Computed values

| Crystal | Symmetry | Theory | Remark | Result |
|---|---|---|---|---|
| CaMg2SbAs | P3m1 | r²SCAN | signs depend on the cell's orientation | nonlinear optical coefficient d33 -12.1 pm/V; nonlinear optical coefficient d22 8.43 pm/V; nonlinear optical coefficient d31 -5.88 pm/V |
| rhombohedral CdAl4P4Se | #160 | r²SCAN | signs depend on the cell's orientation | nonlinear optical coefficient d33 25.4 pm/V; nonlinear optical coefficient d22 -14.8 pm/V; nonlinear optical coefficient d31 -11.0 pm/V |
| orthorhombic ordered GeSe0.5S0.5 | #26 | r²SCAN | signs depend on the cell's orientation | nonlinear optical coefficient d33 52.3 pm/V; nonlinear optical coefficient d31 -7.04 pm/V; nonlinear optical coefficient d32 -3.50 pm/V |
| orthorhombic yttrium gold selenide YAuSe2 | #31 | r²SCAN | signs depend on the cell's orientation | nonlinear optical coefficient d32 25.1 pm/V; nonlinear optical coefficient d33 14.5 pm/V; nonlinear optical coefficient d31 12.0 pm/V |
| orthorhombic SrGeOS2 | #19 | r²SCAN | signs depend on the cell's orientation | nonlinear optical coefficient d14 -0.78 pm/V |
| tetragonal silver copper tantalum telluride Ag2CuTaTe4 | #111 | r²SCAN | signs depend on the cell's orientation | nonlinear optical coefficient d14 10.7 pm/V |
| wurtzite AgI | - | r²SCAN | signs depend on the cell's orientation | nonlinear optical coefficient d33 3.58 pm/V; nonlinear optical coefficient d31 -2.39 pm/V |
| ZnIn2Te3S | P1 | r²SCAN | signs depend on the cell's orientation | nonlinear optical coefficient d13 -7.58 pm/V; nonlinear optical coefficient d33 -4.73 pm/V; nonlinear optical coefficient d16 3.68 pm/V; nonlinear optical coefficient d22 2.73 pm/V |